Calculated properties

LaTaO4 [C2/c] by hybrid DFT (HSE06) => theoretical band gap 5.69 eV
Sr2FeSnO6 [Fm-3m] by hybrid DFT (HSE06) => theoretical band gap 0.00 eV
Ba3Mg2Bi4 [C2/m] by hybrid DFT (HSE06) => theoretical band gap 0.21 eV
Sc6SnSi2Se3 [C2/m] by hybrid DFT (HSE06) => theoretical band gap 0.00 eV
Ba4Ag2Mn2O2(AsO3)(AsO4)3 [P1] by hybrid DFT (HSE06) => theoretical band gap 2.54 eV
Sc2Ni9Al [P4/mmm] by DFT (r2SCAN) => theoretical band gap 0.00 eV
NbFe2Pd [P4/mmm] by DFT (r2SCAN) => theoretical band gap 0.00 eV
TlZnScF6 [Imma] by DFT (r2SCAN) => theoretical band gap 4.48 eV
BaCa(OH)2Cl2 [P3m1] by hybrid DFT (HSE06) => theoretical band gap 6.46 eV
NaAgAlF6 [P4_2nm] by hybrid DFT (HSE06) => theoretical band gap 2.50 eV
RbLiGaF6 [Imma] by hybrid DFT (HSE06) => theoretical band gap 1.14 eV
Cr2MoSiO6 [P1] by hybrid DFT (HSE06) => theoretical band gap 2.18 eV
CoAu2Zn8 [Immm] by DFT (r2SCAN) => theoretical band gap 0.00 eV
C6H4Cl3CsN2O3 [P2_1/m] by hybrid DFT (HSE06) => theoretical band gap 4.45 eV
Ag5Cr2F12 [C2/m] by r2SCAN+U => theoretical band gap 0.61 eV
K2TlCuF6 [Fm-3m] by DFT (r2SCAN) => theoretical band gap 0.00 eV
niobium oxytrifluoride (NbOF3) [Cmcm] by hybrid DFT (HSE06) => theoretical band gap 4.04 eV
Na3PdRh3O8 [R-3m] by hybrid DFT (HSE06) => theoretical band gap 2.14 eV
RbCo2MnBr8 [R-3] by hybrid DFT (HSE06) => theoretical band gap 0.00 eV
ThZr2F12 [C2/m] by hybrid DFT (HSE06) => theoretical band gap 8.09 eV
Pd6CuZn2 [Fmmm] by DFT (r2SCAN) => theoretical band gap 0.00 eV
ZnIr2S4 [Fd-3m] by hybrid DFT (HSE06) => theoretical band gap 2.13 eV
Sc4CTe2S [P2/m] by DFT (r2SCAN) => theoretical band gap 0.00 eV
Na3Rh2VSe6 [C2/m] by hybrid DFT (HSE06) => theoretical band gap 1.55 eV